Computed values

Calculations on C(As)–v(As) in zinc-blende AsGa (space group F-43m) (charge 0, C1 symmetry, local vibrational mode: the 2nd highest of 3) with DFT (r2SCAN) yield a mode kinetic energy fraction on the defect C of 0.94, a kinetic energy fraction of the mode localized on the larger contributor of the 2 Ga neighbors at 2.06 Å from the defect C of 0.03, a mode KE fraction on one Ga at 2.06 Å from defect C (lower of 2 values) of 0.03 and a vibration angle of the defect's C atom from a ⟨110⟩ direction of 5 deg.
With DFT (r2SCAN), we obtain for C(As)–O(As) in cubic AlAs (charge 0, Cs symmetry, local vibrational mode: the 6th highest of 12 found about its light atoms, mostly of atoms other than the defect's C and O) (remark: further local modes may be missing; may lie within the host's longitudinal optical band) a normalized kinetic energy distribution (KED) weight in the mode for a neighboring Al atom 1.95 Å away from the defect's C of 0.21, a normalized kinetic energy distribution (KED) weight in the mode for a neighboring Al atom 2.05 Å away from the defect's C of 0.20, a mode kinetic energy fraction on Al at 2.04 Å from the defect C atom (higher value of 2 such neighbors) of 0.18 and a kinetic energy distribution (KED) fraction for the more weakly contributing of 2 Al atoms located 2.04 Å from the defect C of 0.18.
With DFT (r2SCAN), we obtain for C(O)–F(O) in bixbyite In₂O₃ (space group Ia-3) (charge +1, C1 symmetry, local vibrational mode: the 3rd highest of 3, mostly of atoms other than the defect's C and F, in a phonon gap) (remark: may lie within the host's longitudinal optical band) a normalized kinetic energy distribution (KED) weight in the mode for a neighboring O atom 1.58 Å away from the defect's C of 0.63 and a normalized kinetic energy distribution (KED) weight in the mode for a neighboring In atom 2.12 Å away from the defect's C of 0.03.
Calculations on v(Ga)–Hᵢ in 3C-GaP (charge -2, C3v symmetry, local vibrational mode: the highest of 3, mainly a stretch of P-H) with DFT (r2SCAN) yield a mode kinetic energy fraction on the defect H of 0.97, a fraction of the mode's kinetic energy on a P atom 1.42 Å from the defect's H atom of 0.03 and a vibration angle of the defect's H atom from a ⟨111⟩ direction of 0 deg.
With DFT (r2SCAN), we obtain for Si(Ga)–v(Ga) in wurtzite GaN (charge 0, C1 symmetry, local vibrational mode: the highest of 7, mainly a stretch of N-Si) (remark: the ground state's spin is unsure) a normalized kinetic energy distribution (KED) weight in the mode for a neighboring N atom 1.70 Å away from the defect's Si of 0.72, a mode kinetic energy fraction on the defect Si of 0.24 and a vibration angle of the defect's Si atom with respect to the c-axis of 69 deg.
With DFT (r2SCAN), we obtain for Cd(In)–P(In) in zinc-blende InP (charge -1, C1 symmetry, local vibrational mode: the 5th highest of 10, mostly of atoms other than the defect's P, in a phonon gap) a fraction of the mode's kinetic energy on one P atom 2.23 Å from the defect P atom of 0.59, a fraction of the mode's kinetic energy on one P atom 2.26 Å from the defect P atom of 0.10, a fraction of the mode's kinetic energy on one P atom 2.28 Å from the defect P atom of 0.04, a mode kinetic energy fraction on the defect P of 0.04 and a mode KE fraction on one nearby P of 0.03.
With DFT (r2SCAN), we obtain for Si on Ge's site next to interstitial Li in diamond-cubic Ge (space group Fd-3m) (at the measured lattice, charge +1, C2v symmetry, local vibrational mode: the 5th highest of 6, shared by the defect's Si and Li) a mode kinetic energy fraction on the defect Li of 0.41, a mode kinetic energy fraction on the defect Si of 0.34, a kinetic energy fraction of the mode localized on the larger contributor of the 2 Ge neighbors at 2.45 Å from the defect Si of 0.04, a mode KE fraction on one Ge at 2.45 Å from defect Si (lower of 2 values) of 0.04, a kinetic energy fraction of the mode localized on the larger contributor of the 2 Ge neighbors at 2.41 Å from the defect Si of 0.03 and a mode KE fraction on one Ge at 2.41 Å from defect Si (lower of 2 values) of 0.03.
Calculations on Al on Ge's site next to Si on Ge's site in α-quartz GeO2 (space group P3121) (charge -1, C1 symmetry, local vibrational mode: the highest of 11, mainly a stretch of O-Si) with DFT (r2SCAN) yield a normalized kinetic energy distribution (KED) weight in the mode for a neighboring O atom 1.59 Å away from the defect's Si of 0.65, a mode kinetic energy fraction on the defect Si of 0.28 and a vibration angle of the defect's Si atom with respect to the c-axis of 37 deg.
Calculations on Mg(Zn)–Si(Zn) in wurtzite OZn (space group P6₃mc) (charge +2, Cs symmetry, local vibrational mode: the 5th highest of 9 found about its light atoms) with DFT (r2SCAN) (remark: further local modes may be missing; may lie within the host's longitudinal optical band) yield a mode kinetic energy fraction on the defect Mg of 0.26, a mode kinetic energy fraction on O at 1.94 Å from the defect Mg atom (higher value of 2 such neighbors) of 0.23, a kinetic energy distribution (KED) fraction for the more weakly contributing of 2 O atoms located 1.94 Å from the defect Mg of 0.20 and a vibration angle of the defect's Mg atom with respect to the c-axis of 89 deg.
Calculations on Mg(Al)–N(O) in rhombohedral AlLaO₃ (charge +2, C1 symmetry, local vibrational mode: the 2nd highest of 2 found about its light atoms) with DFT (r2SCAN) yield a mode KE fraction on one nearby O of 0.47, a normalized kinetic energy distribution (KED) weight in the mode for a neighboring Al atom 1.84 Å away from the defect's N of 0.19, a mode kinetic energy fraction on the defect N of 0.12, a normalized kinetic energy distribution (KED) weight in the mode for a neighboring O atom 1.47 Å away from the defect's N of 0.07 and a normalized kinetic energy distribution (KED) weight in the mode for a neighboring O atom 1.50 Å away from the defect's N of 0.04.
With DFT (r2SCAN), we obtain for C(O)–Si(Zr) in monoclinic O₂Zr (charge -2, at a 4-fold site of O, C1 symmetry, local vibrational mode: the 2nd highest of 2) (remark: the structure may be metastable in r2SCAN; may lie within the host's longitudinal optical band) a normalized kinetic energy distribution (KED) weight in the mode for a neighboring O atom 1.66 Å away from the defect's Si of 0.49, a mode kinetic energy fraction on the defect C of 0.27, a mode kinetic energy fraction on the defect Si of 0.13 and a normalized kinetic energy distribution (KED) weight in the mode for a neighboring O atom 1.68 Å away from the defect's Si of 0.03.
With DFT (r2SCAN), we obtain for N(C)–Hᵢ in zinc-blende CSi (3C polytype, charge 0, C2v symmetry, local vibrational mode: the 3rd highest of 4) a mode kinetic energy fraction on the defect H of 0.93 and a vibration angle of the defect's H atom from a ⟨110⟩ direction of 2 deg.
Calculations on N(O)–Sc(Hf) in ordered Hf₀.₅Zr₀.₅O₂ (space group Pc) (polar orthorhombic phase, Hf and Zr in alternate (001) planes, charge +3, at a 3-fold site of O, C1 symmetry, local vibrational mode: the 2nd highest of 2, an asymmetric O-N-O stretch) with DFT (r2SCAN) yield a mode kinetic energy fraction on the defect N of 0.58, a normalized kinetic energy distribution (KED) weight in the mode for a neighboring O atom 1.37 Å away from the defect's N of 0.20 and a normalized kinetic energy distribution (KED) weight in the mode for a neighboring O atom 1.35 Å away from the defect's N of 0.17.
With DFT (r2SCAN), we obtain for Al on Mg's site next to interstitial H in MgO (space group Fm-3m) (charge 0, Cs symmetry, local vibrational mode: the 4th highest of 4, mainly a stretch of O-Al) (remark: may lie within the host's longitudinal optical band) a normalized kinetic energy distribution (KED) weight in the mode for a neighboring O atom 1.79 Å away from the defect's Al of 0.29, a mode kinetic energy fraction on the defect Al of 0.25, a normalized kinetic energy distribution (KED) weight in the mode for a neighboring O atom 2.15 Å away from the defect's H of 0.03 and a vibration angle of the defect's Al atom from a ⟨100⟩ direction of 4 deg.